First-principles data

When Si on Rh's site next to a vacancy of Rh in Rh (Fm-3m) (in the lowest form on its migration path) is calculated with r2SCAN (remark: the same calculation in PBEsol missed its lab check), the lowest principal value of the elastic dipole (positive if it expands the crystal) is -12.9 eV, the middle principal value of the elastic dipole (positive if it expands the crystal) is -11.1 eV and the highest principal value of the elastic dipole (positive if it expands the crystal) is -10.9 eV.
We ran r2SCAN+rVV10 on monoclinic P21/c ZrO2 doped with 6.25% Ge on the cation sites (epitaxial constraint: polar phase (001), biaxial strain -3%, orientation of lowest energy for this phase, 1 SQS, Zr30Ge2O64) (remark: not checked against measurements) and found that its energy relative to the polar Pca21 film is -39.0 meV per formula unit.
When the etch step (*N)2SiF2 + H(g) → (*N)SiHF2 + *N• (H• breaking the Si-N back bond, from the Si side; once the site has reacted with 1 HF; the site also has a dative bond to *NH2) on β-Si3N4(0001) terminated with 6.0 NH2/nm² and 6.0 NH/nm² (1.50 nm^2 surface supercell) is calculated with r2SCAN+rVV10, the Si-H distance at the transition state (a bond that the reaction forms) is 1.53 Å, the Si-N distance at the transition state (a bond that the reaction breaks) is 2.14 Å and the lower bound on the transition state's imaginary frequency is 209 cm-1.
When gaseous Rh(iPr-amd)(CO)⁻ (doublet, anion of: carbonyl(N,N'-diisopropylacetamidinato)rhodium) is calculated with ωB97X-D3(BJ), the Hirshfeld charge on the Rh atom is -0.03 e, the Hirshfeld charge on the N,N'-diisopropylacetamidinato ligand is -0.56 e, the Hirshfeld charge on the carbonyl ligand is -0.41 e, the Hirshfeld spin population on the Rh atom is 0.84, the Hirshfeld spin population on the N,N'-diisopropylacetamidinato ligand is 0.10 and the Hirshfeld spin population on the carbonyl ligand is 0.06.
When the gas-phase dissociative ionization e⁻ + cyclopentanone → C5H7O⁺ (SMILES O=C1[CH]CCC1) (rearranged) + H + 2 e⁻ is calculated with r2SCAN-D4//ωB97X-D3(BJ), the thermochemical threshold energy at 0 K is 11.33 eV.
We ran r2SCAN+rVV10 on one He atom in densified a-SiO2 (most stable location in one simulation box, center-to-nearest-atom distance in undisturbed glass: 2.64 Å, shortest contact: He···O 2.68 Å) (remark: not checked against measurements; the glass is a bond-switching model) and found that its solution energy (from the free gas, negative if bound) is 0.00 eV and its zero-point correction to the solution energy is 0.03 eV.
When one Nb atom on a free-standing h-BN monolayer with a four-atom vacancy (one N atom plus its three nearest neighbors removed) (at the relaxed adatom position) is calculated with r2SCAN+rVV10 (remark: this method missed its lab check), the distance from the sheet's mid-plane is 0.00 Å.
We ran PBEsol on r2SCAN+rVV10 geometries on the N_O point defect in Pca21-Hf0.5Zr0.5O2, located at the 90° domain wall (head-to-tail configuration, wall plane (011)) (a twin that exchanges b and c, by the operation (a,c,b), cations ordered in planes that alternate along a, charge -1, defect at (0.25, 0.75, 0.75) of the non-polar parent's cell, 3-fold O site, one defect per 75 Å² of wall, wall moving with oxygen staying in its cation tetrahedron) (remark: not checked against measurements) and found that its barrier for the same area of wall without the defect is 0.068 eV.
When O-doped wurtzite Al0.75Sc0.25N with O on 6.25% of anion sites and charge-compensating vacancies on 2.08% of cation sites (stress-free, Al35Sc12N45O3 SQS supercell, one configuration) is calculated with r2SCAN+rVV10, the effective coordination number of Al is 4.0, the mean bond length of Al is 1.895 Å, the effective coordination number of Sc is 4.1, the mean bond length of Sc is 2.073 Å, the effective coordination number of N is 3.8 and the mean bond length of N is 1.927 Å.
When the etch step *AlF + *F → AlF2(g) (the Al is an adatom, and takes F from the terrace) on Al(111) with a terrace F coverage of 0.9 nm⁻² (1.10 nm^2 surface supercell) is calculated with r2SCAN+rVV10 (remark: not checked against measurements; the open-shell product is less sure; the saddle may be that of another motion), the overall barrier (largest rise from any state to a later one, desorption included) is 2.28 eV.
When freestanding 1T-PtS2 monolayer with one Pt vacancy is calculated with r2SCAN+rVV10+SOC (remark: such values missed their lab check), the transition level above valence band (+2/+1) is -0.88 eV, the transition level below conduction band (+2/+1) is 2.89 eV, the transition level relative to the vacuum level (+2/+1) is -7.48 eV, the transition level above valence band (+1/0) is 0.27 eV, the transition level below conduction band (+1/0) is 1.75 eV and the transition level relative to the vacuum level (+1/0) is -6.33 eV.
We ran rev-vdW-DF2 on Pt(CH2CHCH2)(CH2CHCH) dissociation into Pt(CH2CHCH2) and CH2CHCH on the Si-terminated (011) surface of PtSi (lattice axes b < a < c) (remark: this method puts whole depositions too far uphill) and found that its reaction energy (each species adsorbed separately) is -0.19 eV.
When near-interface V_O, a-Al2O3 on bixbyite In2O3(001) (1.9 Å into the amorphous Al2O3 from interface 2, at a site bonded to 3 Al, Fermi level at the VBM of bixbyite In2O3, against O2 molecules) is calculated with HSE06 (remark: one site in one model; not checked against measurements), the formation energy (charge +1) is 2.07 eV and the formation energy (charge 0) is 5.89 eV.
We ran PBEsol ΔSCF on HSE06 geometries on an O atom (bonded to 3 Al at 1.76 to 1.83 Å; 2.4 Å from the defect's centre; 3.8 Å into the amorphous Al2O3 from the interface) at an O vacancy (charge +2; 3.1 Å into the amorphous Al2O3 from the interface) in a stack of amorphous ZrO2 on an amorphous Al2O3 substrate (remark: atoms' shifts narrowly missed their lab check; one small model of the interface; includes a wider rearrangement of the stack; atoms move off their sites; the defect has rebonded away from its first site) and found that its core-level O 1s binding-energy shift (relative to the same atom without the defect) is 0.86 eV, its initial-state part of the O 1s shift (relative to the same atom without the defect) is 0.85 eV and its final-state (screening) part of the O 1s shift (relative to the same atom without the defect) is 0.01 eV.
We ran PBE0-D3(BJ)/SMD//B3LYP-D4 on Si-Si oxidation in the Si(SiH3)2(OH)-SiH3 silicon cluster model by Br2(aq) (+3 explicit H2O, 1 M etchant, 1-step oxidation) (remark: this method missed its lab check) and found that its Gibbs energy of the transition state relative to the separated reactants (2 Si-Br bonds form, Si-Si breaks and Br-Br breaks, 25 °C) is 51.5 kJ/mol and its Gibbs energy of the product complex relative to the separated reactants (25 °C) is -300.8 kJ/mol.
We ran HSE06 on a Cu dopant on a Ti site in anatase (titanium dioxide) (charge +1, spin 2, about Cs symmetry, nucleus: Ti with 6 O at 1.84 to 2.28 Å, 3.32 Å from the atom with the most spin) (remark: hardly checked against measurements for such a metal; a lower, rearranged state exists) and found that its isotropic ⁴⁷Ti hyperfine coupling a is 1.74 MHz and its axial ⁴⁷Ti hyperfine coupling b (A∥ = a + 2b) is 0.07 MHz.
We ran LAK + Boltzmann transport with a constant mean free path on LuCuSb2 (P4/nmm) (relaxed using the r2SCAN functional) (remark: the same calculation in r2SCAN missed its lab check; the mean Hall coefficient's sign depends on the scattering that is assumed; so anisotropic that a polycrystal's value can lie far from the mean) and found that its ordinary weak-field Hall coefficient at 295 K (negative if electron-like) (field along a) is -0.146 ×10⁻¹⁰ m³/C, its ordinary weak-field Hall coefficient at 295 K (negative if electron-like) (field along c) is 1.68 ×10⁻¹⁰ m³/C and its ordinary weak-field Hall coefficient at 295 K (negative if electron-like) (averaged over directions) is 0.462 ×10⁻¹⁰ m³/C.
When the reaction AlH(OH)2(g) + e⁻ → Al(OH)2⁺(g) + H(g) + 2e⁻ is calculated with ωB97M-V//ωB97X-D3(BJ) (remark: not checked against measurements; a structure keeps a stray imaginary mode), the thermochemical threshold energy at 0 K is 10.87 eV.
We ran HSE06 on r2SCAN+rVV10 geometries on Gd,Ga-codoped polar orthorhombic (Pca2_1) ZrO2 with Gd on 3.12% and Ga on 3.12% of the cation sites and compensating vacancies on 1.56% of the O sites (cell relaxed to zero stress, single Zr30GdGaO63 SQS, all units switched together through Pbcm, oxygen penetrating the cation planes) (remark: not checked against measurements) and found that its switching barrier is 149.5 meV per formula unit.
When an adatom of Cr on free-standing monolayer 2H-WS2 is calculated with dielectric-dependent range-separated hybrid r2SCAN (remark: such values missed their lab check), the transition level above valence band (+1/0) is 1.73 eV, the transition level below conduction band (+1/0) is 1.19 eV and the transition level relative to the vacuum level (+1/0) is -4.70 eV.
When the second intermediate in the aqueous cleavage of the Si-O bond of SiF3-OSi(OH)3 (a cluster model of SiO2) by water (helped by NH3) (3 further explicit waters, etchant at 1 mol/L, associative path; at this point: adduct) is calculated with ωB97M-V/SMD//B3LYP-D4, the Si-O Wiberg bond order (bond to the leaving group) is 0.68, the intrinsic atomic orbital charge on the central Si is 2.00 e and the intrinsic atomic orbital charge on the leaving O is -1.03 e.
We ran optB88-vdW//rev-vdW-DF2 on Ru(10-15) with adsorbed CH2CHCCH (remark: the same calculation in rev-vdW-DF2 missed its lab check) and found that its adsorption energy (negative if bound) is -3.95 eV and its formation energy (against CH4(g) and H2(g)) is 2.85 eV.
When an O atom (bonded to 2 In and 1 Ga; to 1 In and 2 Ga without the defect; 1.98 Å from the defect) at an O vacancy (charge +2; the missing O was bonded to 1 In and 2 Ga; nearest metals In at 1.8 Å, Ga at 1.9 Å, Ga at 2.2 Å, Ga at 3.5 Å and Zn at 3.7 Å) in amorphous In-Ga-Zn-O (In:Ga:Zn = 1:2:1) is calculated with HSE06 on r2SCAN geometries (remark: such values missed their lab check; a learned potential made the glass; includes a lasting rearrangement of the glass), the quadrupole coupling C_Q of ¹⁷O is 6.28 MHz.
We ran r2SCAN on Mg at the coincidence interface of Cu(111) with Ru(0001) (substituting on the most open Cu site, one solute atom per 0.72 nm², matched at 13:12 surface cells, rotated by 16.1°, Ru strained by -2.7% and -2.7%) (remark: not checked against measurements; an idealized interface, with no sites tried inside the Ru) and found that its segregation energy from a substitutional site in bulk Cu (negative if bound) is -0.18 eV.
We ran ωB97M-V//ωB97X-D3(BJ) on the gas-phase dissociation GaCl2(NMe3)⁺ → GaCl(NMe3)⁺ + Cl (remark: not checked against measurements) and found that its dissociation energy at 0 K is 4.03 eV.
We ran r2SCAN ΔSCF on r2SCAN+rVV10 geometries on a C atom (bonded to 4 C) of intact adsorbed tBuCOOH on bare Cu(111) surface (at a coverage of 1.14/nm²) (remark: its lab check passed, but had no case like this; the hole is probably overscreened in this small cell; a charge-transfer final state, so the main line may lie higher) and found that its core-level C 1s binding energy (from the Fermi level, calibrated to one measured line) is 285.99 eV.
When V_Te point defect in a suspended GaTe monolayer is calculated with dielectric-dependent range-separated hybrid r2SCAN (remark: such values missed their lab check), the transition level above valence band (0/-1) is 2.00 eV, the transition level below conduction band (0/-1) is 0.83 eV, the transition level relative to the vacuum level (0/-1) is -4.09 eV, the transition level above valence band (-1/-2) is 2.47 eV, the transition level below conduction band (-1/-2) is 0.37 eV and the transition level relative to the vacuum level (-1/-2) is -3.62 eV.
We ran r2SCAN+rVV10 on wurtzite-structure GaN containing 4.17 at.% calcium and 4.17 at.% zirconium relative to total cations (stress-free, Ga44Ca2Zr2N48 SQS supercell, one configuration) and found that its mean Bader charge of Ga is 1.66 e, its mean Bader charge of Ca is 1.45 e, its mean Bader charge of Zr is 2.31 e and its mean Bader charge of N is -1.68 e.
When the Σ59 (553)[1-10] symmetric tilt grain boundary in CsCl-type IrAl is calculated with r2SCAN, the shortest Al-Al distance is 2.50 Å, the shortest Al-Ir distance is 2.41 Å and the shortest Ir-Ir distance is 2.75 Å.
We ran transition-state theory on r2SCAN-D4//PBE0-D3(BJ) on the gas-phase reaction BMe3 + NH3 → BMe2(NH2) + CH4 (remark: not checked against measurements; the barrier from the reactants' complex may be much higher) and found that its log10 of the rate per molecule in s⁻¹ under 100 Pa of the co-reactant (200 °C) is -7.6, its log10 of the rate per molecule in s⁻¹ under 100 Pa of the co-reactant (300 °C) is -5.9 and its log10 of the rate per molecule in s⁻¹ under 100 Pa of the co-reactant (400 °C) is -4.6.
When a Ga vacancy near the interface of Al2O3 on GaN(0001) (4.2 Å into the GaN from interface 2, the N face, (000-1), of GaN against Al2O3, at a site bonded to 4 N) is calculated with HSE06 (remark: one site in one model; a metastable level; a broken-symmetry spin state; this method missed its lab check), the transition level above valence band of GaN (+1/0) is 0.72 eV, the transition level below conduction band of GaN (+1/0) is 2.49 eV, the transition level above valence band of amorphous Al2O3 (+1/0) is 2.20 eV and the transition level below conduction band of amorphous Al2O3 (+1/0) is 3.24 eV.
We ran PBE0-D3(BJ) on r2SCAN+rVV10 geometries on one Kr atom in BPSG (Si28B6P4O75 model, Si:B:P = 14:3:2) (remark: not checked against measurements; the glass is a bond-switching model) and found that its solution energy at the lowest site (from the free gas, negative if bound, median over 5 cells) is -0.19 eV.